r2SCAN run on Ca1 Ga2 Rh3 (P6/mmm, no. 191), neutral hydrogen interstitial defect, supercell size: 36 atoms, reference: pure elements finished: defect formation energy = -0.54 eV
r2SCAN run on Au1 Ba3, (112̄0) thin film, thickness: approx. 14 Å finished: theoretical band gap = 0.00 eV
optB86b-vdW run on Ni2 P2 Ta1 (P3̄m1, no. 164), (112̄0) surface plane, 14.6 Å thick finished: theoretical band gap = 0.00 eV
r2SCAN+SOC run on SrMg2Pt (Cmcm), (001) surface, 16.2 Å film finished: density of states within about 0.2 eV of the Fermi level = 0.520 states/eV per atom
r2SCAN+D3(BJ) run on Ni5AsTe2 (Fmmm) (remark: doubtful: two programs disagree under rev-vdW-DF2) finished: mean distance from Te to its 4 nearest neighbours = 2.484 Å
vdW-DF-cx run on ordered W₀.₅Mo₄.₅Ge₃ (C2, no. 5), niobium substitutional on molybdenum (6-fold site), 1 of 18 replaced (remark: doubtful: it includes the strain energy of another functional's geometry) finished: substitution energy = -0.35 eV
PBEsol run on Au4 Bi1 Pd5 (P4/mmm, no. 123), (1 1 0) surface plane, 4.7 Å thick finished: surface energy = 1.09 J/m²
PBEsol run on Co2Si-type Pd₂Sn, nickel substitutional on tin, 1 of 8 replaced finished: lattice constant a = 5.601 Å, lattice constant b = 4.217 Å, lattice constant c = 8.129 Å, mean distance from the doped site to its 10 nearest neighbours = 2.708 Å, change in volume per atom = -2.625 %
r2SCAN run on Co3 Ni2 Pt1 (I4₁/amd, no. 141) finished: energy of formation = -0.07 eV per atom
AM05+U run on Al1 Cr3 Mn2 Se8 (R3̄m, no. 166), iodine substitutional on selenium (next to 3 Cr and 1 Mn), 1 of 16 replaced finished: net spin moment of the cell = 39 μB, largest spin moment on one atom = 4.501 μB
HSE06 run on Br4 Li2 Mg1 (Cmmm, no. 65), zinc substitutional on magnesium, 1 of 8 replaced finished: theoretical widest gap near the Fermi level = 5.334 eV, theoretical gap between filled and empty levels = 5.334 eV
HSE06 run on Zr4RhGe (I422), Sn substituting for Ge, 1 in 4 finished: substitution energy = 1.10 eV
r2SCAN run on Al1 Ni1 Yb1 (P6̄2m, no. 189), (101̄0) surface plane, 17.1 Å thick finished: mean distance to the nearest neighbour = 2.627 Å, distance between the film's outermost nuclei = 16.65 Å, shortest distance between two atoms = 2.460 Å
r2SCAN run on Hf1 Sn1 Ti1 (P6₃/mmc, no. 194) finished: lattice constant a = 4.900 Å, lattice constant c = 5.771 Å, density = 9.551 g/cm³, mean distance to the nearest neighbour = 2.848 Å, mean distance from Ti to its 11 nearest neighbours = 3.123 Å, mean distance from Hf to its 11 nearest neighbours = 3.028 Å
HSE06 run on Sc3BC3, (110) film, about 12 Å thick (on the ordered crystal's own axes), with Zr for the outermost Sc finished: theoretical band gap = 0.00 eV
PBEsol run on V2TiO5 (Cmcm), (010) surface, 9.6 Å film finished: work function = 4.41 eV